Computed values

Mg on B's site next to interstitial H in h-BN in P63/mmc (at the measured lattice, charge +1, spin 1/2, about C1 symmetry, nucleus: B with 3 N at 1.44 to 1.45 Å, 1.44 Å from the atom with the most spin) was studied in PBEsol on HSE06 geometries, where its ¹¹B isotropic HFCC equals -7.13 MHz, its A_dip(¹¹B) (A∥ = A_iso + 2A_dip) equals 3.86 MHz, its ¹¹B quadrupolar coupling constant C_Q equals 3.39 MHz and its ∫(ρ↑ − ρ↓) dV over the atom's Voronoi cell equals 0.010 electrons.